bare monoclinic HfO2(-111), one impact of a neutral 25 eV Ar atom, incident along the normal, on a line that passes 0.80 Å from O 1.2 Å below the top and 1.59 Å from Hf 1.2 Å below the top, slab at 0 K, depths below the host's highest atom, negative above it by r²SCAN molecular dynamics (remark: one trajectory, not a mean) => kinetic energy (KE) of the substrate atoms at a simulation time of 1.2 fs 0.00 eV, kinetic energy (KE) of the substrate atoms at a simulation time of 7.1 fs 0.00 eV, kinetic energy (KE) of the substrate atoms at a simulation time of 13 fs 0.00 eV, kinetic energy (KE) of the substrate atoms at a simulation time of 19 fs 0.03 eV, kinetic energy (KE) of the substrate atoms at a simulation time of 25.3 fs 0.88 eV, kinetic energy (KE) of the substrate atoms at a simulation time of 33.5 fs 7.20 eV
clean bixbyite Y2O3(111), reaction Y* + HCOOH(g) → Y(HCOO)* + H* (on O) at a top Y atom (originally bonded to 5 O), cell area 1.94 nm² by rev-vdW-DF2//r²SCAN+rVV10 (remark: not checked against measurements; a state may be metastable) => reaction energy of ligand uptake -2.48 eV
Mo (Im-3m), Ti-C pair (Ti on Mo's site and interstitial C), 108-site supercell by RPBE on rescaled r²SCAN geometries (remark: not checked against measurements; the interaction reaches far, so further shells and periodic images may matter) => binding energy of the lowest-energy configuration found (positive = attractive) 0.222 eV
gaseous BCl2(NH2), name: aminodichloroborane by binary-encounter-Bethe (BEB) theory on Hartree-Fock orbitals with an ωB97M-V threshold (remark: not checked against measurements) => electron-impact total ionization cross section (TICS) at 100 eV 9.80 Å², electron-impact total ionization cross section (TICS) at 200 eV 7.72 Å², electron-impact total ionization cross section (TICS) at 500 eV 4.49 Å², electron-impact total ionization cross section (TICS) at 1000 eV 2.71 Å²
alpha-quartz SiO2 (P3221), Ge on Si's site next to interstitial F, charge 0, spin 1/2, about C1 symmetry, nucleus: Si with 4 O at 1.60 to 1.67 Å, 1.67 Å from the atom with the most spin by PBEsol on HSE06 geometries (remark: HSE06, which gave the structure, may spread the hole too far) => integrated spin magnetization in the atom's Voronoi volume -0.003 electrons
Ir (Fm-3m) by RPBE on rescaled r²SCAN geometries (remark: not checked against measurements) => area-normalised bulk conductance in the ballistic limit ([1-21] direction, 300 K) 1.98 ×10¹⁵ S/m²
melt-quenched amorphous InGaZnO4 (quench rate 3 K/ps), Ga atom (bonded to 5 O at 1.88 to 2.16 Å), pristine, quenched model 4 by LAK on r²SCAN geometries (remark: such values missed their lab check; a learned potential made the glass) => gallium-71 quadrupolar coupling C_Q -11.3 MHz
fluorinated wurtzite ZnO(0001), with 5.6 bridging F per nm², after adsorbing 1.8 HF per nm², 1.08 nm² cell by r²SCAN+rVV10 (remark: a rebuilt layer, which a real surface needn't reach; the polar slab has an unscreened field) => mean q_Bader(O) before modification, lifted surface O bonded to 1 added H atoms -1.26 e, mean Bader charge of lifted surface O bonded to 1 H from the added atoms, after modification -1.23 e, average length of the intact O–Zn back bonds before surface modification (lifted surface O bonded to 1 added H) 1.993 Å, mean intact O–Zn back-bond length after modification for a raised surface O atom bound to 1 added H 2.057 Å
Hf-O bond breaking by H2O2(aq), without O-O scission, in HfO2 modeled as a Hf(OH)2F-OHf(OH)3 cluster, 3 additional explicit water molecules, 1 M etchant, pathway in which the metal first binds the incoming group by PBE0-D3(BJ)/SMD//B3LYP-D4 (remark: this method missed its lab check; includes the metal's uptake of water; the metal may hold too few waters; forms with a further bridge, which can be much lower, were left out) => G_rel of the 5th TS (Hf-O bond scission, T = 25 °C, referenced to separated reactants) -48.8 kJ/mol, ΔG(separated reactants → product complex) at 25 °C -57.4 kJ/mol
Cu(111) (clean surface), reaction RuCp2 → C10H9Ru* + H* (by C-H scission; RuCp2 = bis(cyclopentadienyl)ruthenium) at a full inhibitor layer of butylphosphonic acid (bound by BuPO3H2 → PC4H10O3* + ½ H2; 5.4 per nm²), less one molecule per cell,, supercell area of 1.48 nm² by optB88-vdW//r²SCAN+rVV10 (remark: not checked against measurements; the inhibitors move aside, over an unknown barrier; the reference layer relaxed to a lower form) => adsorbed-product state energy with respect to the isolated reactants 2.89 eV
Lu3Os (Pnma), r2SCAN structure, axes c < a < b by HSE06 + Boltzmann transport with a constant relaxation time (remark: the same calculation in r2SCAN missed its lab check on Hall coefficients for a constant mean free path) => low-field ordinary Hall constant at 295 K for a field applied along the a direction (positive if hole-like) -3.62 ×10⁻¹⁰ m³/C, 295 K ordinary Hall coeff. (low field, B along b, − for electrons, + for holes) -12.1 ×10⁻¹⁰ m³/C, low-field ordinary Hall coefficient RH at 295 K for B ∥ c -5.73 ×10⁻¹⁰ m³/C, directional mean of the ordinary Hall coefficient for ωcτ ≪ 1 at 295 K (RH < 0 for electrons) -7.16 ×10⁻¹⁰ m³/C
a-GaZnO (Ga:Zn = 1:1), O atom (bonded to 2 Ga and 1 Zn; 3.66 Å from the defect) at interstitial H (charge -1; as H on metal; nearest metals Ga at 1.6 Å, Zn at 2.4 Å, Ga at 3.0 Å, Ga at 3.2 Å and Zn at 3.3 Å) by r²SCAN (remark: not checked against measurements; a learned potential made the glass; usually not the lowest form at this charge; without the cell's charged background, about 0.2 eV higher per unit of positive charge; with the core hole its sign may differ) => O 1s XPS binding energy shift (initial-state approximation) referenced to the mean of all O sites in the defect-free film 0.32 eV, initial-state oxygen 1s core-electron binding energy minus that of the same atom without the defect 0.04 eV
4H-carborundum (P6_3mc), oxygen in an interstitial position, 4H polytype, -2 charge state, defect concentration 1×10²⁰ cm⁻³, free-carrier scattering neglected by PBEsol (partly with r²SCAN force constants) + T-matrix and Boltzmann transport (remark: the same calculation in r2SCAN missed its lab check on dopants that give free carriers; the defect's scattering is probably a little low) => mean defect scattering rate of 2 THz phonons 0.26 ns⁻¹, mean defect scattering rate of 3 THz phonons 1.3 ns⁻¹, mean defect scattering rate of 4 THz phonons 4.1 ns⁻¹, mean defect scattering rate of 6 THz phonons 24 ns⁻¹, mean defect scattering rate of 8 THz phonons 94 ns⁻¹, mean defect scattering rate of 12 THz phonons 58 ns⁻¹
the reaction Ti(CH3)CpCl2* → TiCpCl2* + CH3* on Al-terminated Al3Ti(110) by optB88-vdW//rev-vdW-DF2 (remark: the same calculation in rev-vdW-DF2 missed its lab check; the barrier may be far too high, as the path may not begin at the reactant's lowest pose; only an estimate, as no saddle converged) => Ea from the adsorbed reactant 0.39 eV
perovskite CaTiO3 with 1 substitutional Ti_Ca and 1 V_Ca in 8 formula units, lowest arrangement found, stress-free, space group Pmm2, pseudocubic axes a ≤ b ≤ c by r²SCAN+rVV10 (remark: not checked against measurements; includes local shifts around the defects) => average a-axis polar displacement of titanium atoms 0.000 Å, polar displacement parallel to b averaged over titanium sites 0.000 Å, average Ti polar off-centering along c 0.239 Å
the reaction SiH3* → SiH2* + H* on Si-terminated Mo5Si3(110) by harmonic transition-state theory on r²SCAN+rVV10//rev-vdW-DF2 (remark: the same calculation in rev-vdW-DF2 missed its lab check on barriers) => log10 of the forward rate constant in s⁻¹ at 200 °C 7.1, log10 of the forward rate constant in s⁻¹ at 300 °C 8.1, log10 of the forward rate constant in s⁻¹ at 400 °C 8.8, log₁₀(k_−1/s⁻¹), reverse step, per site with θ = 1 for each reacting adsorbate, T = 300 °C 7.6
Pbcn ZrO2 (010) slab in vacuum (2 cation layers), 5.0 x 5.6 x 5.2 Å reference cell for hkl, uncovered surfaces by LDA on r²SCAN+rVV10 geometries (remark: not checked against measurements; the Pbcn crystal isn't quite a minimum; the film left that phase as it relaxed, and what it became depends on the search) => surface excess energy per unit area relative to the parent crystal, averaged over both sides 1.360 J m-2, relative energy ΔE referenced to monoclinic P21/c bulk 1304.3 meV per cation, vacuum-level difference ΔE_vac between the two sides (absolute value) 0.00 eV
bixbyite indium sesquioxide (Ia-3), magnesium in an interstitial position, q = +2, defect density 1×10²⁰ cm⁻³, RTA at 300 K, without phonon-carrier scattering by r²SCAN + T-matrix and Boltzmann transport (remark: this method missed its lab check on dopants that give free carriers; the defect's scattering is probably a little low) => phonon frequency at 50% cumulative lattice thermal conductivity 1.3 THz, MFP at the 50% point of the phonon thermal conductivity accumulation function 140 nm
bare Ru(0001), reaction HfCp(OMe)3 → C8H13HfO3* + H* (by C-H scission; HfCp(OMe)3 = (cyclopentadienyl)trimethoxohafnium) at a full inhibitor layer of acetylacetone (enol) (bound by Hacac → C5H7O2* + ½ H2; 2.5 per nm²), 1.57 nm² cell by r²SCAN+rVV10 (remark: the inhibitors move aside, over an unknown barrier) => transition-state Bader charge of the reacting Ru atom 0.10 e, transition-state Bader charge of the reacting C atom -0.28 e, transition-state Bader charge of the reacting H atom 0.00 e
polar orthorhombic (Pca21) HfO2 with Ga on 18.8% of the cation sites and compensating vacancies on 4.69% of the O sites, stress-free, one quasi-random Hf26Ga6O61 cell, uniform polarization reversal with oxygen crossing the cation planes, through Pbcm by HSE06 on r²SCAN+rVV10 geometries => theoretical bandgap energy (at the transition state) 4.93 eV
wurtzite Al0.67Sc0.33N with La on 8.33% of the cation sites, (0001) film at +2% biaxial strain, one quasi-random Al28Sc16La4N48 cell by LDA (remark: not checked against measurements) => static dielectric constant perpendicular to c at fixed strain 11.92, clamped static relative permittivity along the c axis 17.81
phenol adsorbed on bare α-Al2O3(0001), coverage 0.73 per nm², intact by RPBE-D3//r²SCAN+rVV10 => ΔE_ads (negative means binding) -1.50 eV
Si(100)-(2×1):Cl with one Cl on each dimer atom, etch step Cl(g) → Cl (on its neighbour Si), with the surface's Ge-Si (the named bond) parted (the first reaction of Cl• near the Ge-Si dimer bond of (*Si)2(*SiCl)GeCl; Ge in place of the reacting Si atom), cell area 1.18 nm² by r²SCAN+rVV10 (remark: its electronic state is in doubt; the etchant has already bound at the start; the path was followed in a higher electronic state; the saddle may be that of another motion) => zero-point correction to the activation barrier (from an intermediate) -0.03 eV
reaction Rh(CH3)(CO)2* + H* → Rh(CO)2* + CH4* on the Al/Rh-terminated RhAl(110) surface by harmonic transition-state theory on r²SCAN+rVV10//rev-vdW-DF2 (remark: the same calculation in rev-vdW-DF2 missed its lab check on barriers) => log10 of the forward reaction rate per site in s⁻¹ at unit coverages and 200 °C 4.0, log10 of the forward reaction rate per site in s⁻¹ at unit coverages and 300 °C 5.6, log10 of the forward reaction rate per site in s⁻¹ at unit coverages and 400 °C 6.8, log₁₀(k_−1/s⁻¹), reverse step, per site with θ = 1 for each reacting adsorbate, T = 300 °C -0.6